Calculated properties

According to GGA-PBEsol, AlGaF6 (space group R-3, #148) has a bulk elastic modulus of 39 GPa.

At the GGA-PBEsol level, full-Heusler ScNi2In shows a cell volume per atom of 14.8 Å³/atom.

According to PET-OMAD-S (machine-learned potential), CaSn (space group Cmcm) has a Hill shear modulus of 22.30 GPa, an aggregate Young's modulus Y (VRH) of 56.07 GPa, an isotropic Poisson ratio (VRH) of 0.257, a longitudinal acoustic velocity (polycrystalline average) of 3.893 km/s, a S-wave velocity of the polycrystalline material of 2.226 km/s and a Θ_D (elastic) of 238.9 K.

According to r²SCAN, hcp cadmium metal (space group P6_3/mmc, #194) (+4.5% shear strain between [0001] and [11-20]) has a lowest optical phonon frequency at Γ (imaginary shown as negative) of 34.43 cm^-1.